DFT results

HISS+SOC run on 211 MAX phase Zr2AlC finished: DOS near EF (about ±0.2 eV) = 0.235 states/eV per atom
HSE06 hybrid DFT run on CaLa2Zn3 in P4/mmm, No. 123 finished: DOS near EF (about ±0.2 eV) = 0.630 states/eV per atom, polycrystalline shear modulus in the Voigt-Reuss-Hill approximation = 26.29 GPa, Young's modulus (Voigt–Reuss–Hill average) = 64.76 GPa, elastic modulus C11 = 66.52 GPa, elastic modulus C12 = 31.94 GPa, elastic modulus C13 = 24.00 GPa
HSE12s run on TiZrCGe in P-6m2, No. 187 finished: DOS near EF (about ±0.2 eV) = 0.278 states/eV per atom
AM05 run on CaIrSn in P4/nmm, No. 129, at p = 1.5 GPa finished: DOS near EF (about ±0.2 eV) = 0.475 states/eV per atom
SCAN run on epsilon1-Cu3Ge in Pmmn, No. 59 finished: DOS near EF (about ±0.2 eV) = 0.265 states/eV per atom
rSCAN run on Ga3NAs2 in P3m1, No. 156, (10-10)-plane biaxial strain: +1.2% finished: DOS near EF (about ±0.2 eV) = 0.083 states/eV per atom
r²SCAN+rVV10 run on TaV2Mn in Immm finished: DOS near EF (about ±0.2 eV) = 0.647 states/eV per atom, Fermi velocity averaged over the Fermi surface = 4.311 10⁵ m/s
r2SCAN meta-GGA run on NbMo3C2N2 in P-3m1 finished: DOS near EF (about ±0.2 eV) = 0.267 states/eV per atom
DFT-LDA run on ZrNiSb in P63mc, No. 186, in the unit cell of TiNiSb finished: DOS near EF (about ±0.2 eV) = 0.473 states/eV per atom
DFT-LDA run on PdAgZn2 in Fm-3m finished: DOS near EF (about ±0.2 eV) = 0.313 states/eV per atom, Fermi velocity averaged over the Fermi surface = 11.35 10⁵ m/s
DFT (PBEsol) run on BaRh2Mg3 in P6/mmm finished: DOS near EF (about ±0.2 eV) = 0.493 states/eV per atom, polycrystalline shear modulus in the Voigt-Reuss-Hill approximation = 25.65 GPa, Young's modulus (Voigt–Reuss–Hill average) = 67.63 GPa, elastic modulus C11 = 80.31 GPa, elastic modulus C12 = 43.78 GPa, elastic modulus C13 = 54.08 GPa
PBEsol+SOC run on LiFePb2O6 in R3, No. 146 finished: DOS near EF (about ±0.2 eV) = 0.379 states/eV per atom, largest local magnetic moment (spin contribution) = 1.356 μ_B, largest absolute orbital contribution to an atom's magnetic moment = 0.008 μ_B
TM run on HfTaTi2N2 in Pm, No. 6 finished: DOS near EF (about ±0.2 eV) = 0.465 states/eV per atom
r²SCAN+SOC run on TiV5W2 in I4/mmm, No. 139 finished: DOS near EF (about ±0.2 eV) = 1.429 states/eV per atom
SCAN run on Ti3Au in P4/mmm, No. 123, (001)-plane biaxial strain: +1% finished: DOS near EF (about ±0.2 eV) = 0.980 states/eV per atom, Fermi velocity averaged over the Fermi surface = 2.104 10⁵ m/s
MS0 run on Hf3S3Se2Te in P3m1, No. 156, (0001)-plane biaxial strain: +1.5% finished: DOS near EF (about ±0.2 eV) = 0.155 states/eV per atom